crystal	system	method	remark	outward kinetic energy left to the CuS once it has escaped (estimated after a recoil of 9.019 eV) [eV]
initially bare Cu(111), then modified (added S: 1.5 per nm²)	recoil ejection of CuS from the surface, kick along the outward normal to the group CuS as a whole with ligands that it shared with its neighbours, which has 9 Cu-Cu and 2 S-Cu bonds to the surface and whose Cu lies 1.60 Å below the highest atom, 0.66 nm² cell at 0 K	r²SCAN molecular dynamics	not checked against measurements	1.01